With DFT (PBE), we obtain for In₂Sc₂YLaN₆ (C2) (P = 2 GPa) a lattice parameter a of 5.885 Å, a cell parameter along the b axis of 10.07 Å, a c-axis length of 5.871 Å, a theoretical density of 6.404 g/cm^3, an average nearest-neighbor distance of 2.283 Å and a ⟨d⟩ from the La site to its 4 NNs of 2.479 Å.
Calculations on SnTiS₄ (Imma) with PBE+rVV10L yield an average volume per atom of 21.8 Å³ per atom.